Within r2SCAN+rVV10, Pt(100) grown on MgS(100) (remark: this method failed a lab check: work of separation) is found to have a work of separation (WoS) of 1.57 J/m^2.
Within r2SCAN+rVV10, Co(0001) on a KMgF3(110) substrate (remark: this method failed a lab check: a work of adhesion's change between two substrates) is found to have an interfacial cleavage energy of 0.600 J/m^2, a work of adhesion (capped at twice the metal surface energy) of 0.601 J/m^2 and a θ_c of 140 degrees.
HfIr3(100) grown on CaS(100) was studied in r2SCAN+rVV10 (remark: this method failed a lab check: work of separation), where its work of separation (WoS) equals 1.98 J/m^2.
Within r2SCAN+rVV10, Rh(111) on ZrSiO4(101) (zircon structure) (remark: this method failed a lab check: a work of adhesion's change between two substrates) is found to have an interfacial cleavage energy of 1.35 J/m^2, a work of adhesion (capped at twice the metal surface energy) of 1.35 J/m^2 and a θ_c of 120 degrees.
hexagonal BN(0001) grown on Ge2Sb2Te5(0001) was studied in r2SCAN+rVV10, where its work of separation (WoS) equals 0.291 J/m^2, its minimum interfacial distance equals 3.66 Å and its interface dipole (ID) equals -0.235 eV.
ScAlO3(100) grown on GaAs(110) was studied in r2SCAN+rVV10, where its work of separation (WoS) equals 0.518 J/m^2, its minimum interfacial distance equals 2.00 Å and its interface dipole (ID) equals -0.861 eV.
Within r2SCAN+rVV10, Fm-3m HfN(100) on P63mc BeO(11-20) (remark: this method failed a lab check: work of separation) is found to have a work of separation (WoS) of 2.67 J/m^2.
Within r2SCAN+rVV10, Mg(10-11) grown on Ti(10-10) is found to have a work of separation (WoS) of 2.61 J/m^2, a minimum interfacial distance of 2.87 Å and a V_CPD of -0.141 eV.
Within r2SCAN+rVV10, cubic CuI(110) grown on CdSiAs2(101) is found to have a work of separation (WoS) of 0.392 J/m^2, a minimum interfacial distance of 2.31 Å and an interface dipole (ID) of -0.163 eV.
ScSb(100) grown on BaSnO3(100), fit 2 was studied in r2SCAN+rVV10 (remark: this method failed a lab check: work of separation), where its work of separation (WoS) equals 1.39 J/m^2.
Within r2SCAN+rVV10, BaF2(111) grown on hexagonal BN(0001) is found to have a work of separation (WoS) of 0.315 J/m^2, a minimum interfacial distance of 2.74 Å and an interface dipole (ID) of 0.0237 eV.
LiBr(110) grown on ZnSiAs2(110), fit 2 was studied in r2SCAN+rVV10, where its work of separation (WoS) equals 0.612 J/m^2, its minimum interfacial distance equals 2.49 Å and its interface dipole (ID) equals -1.06 eV.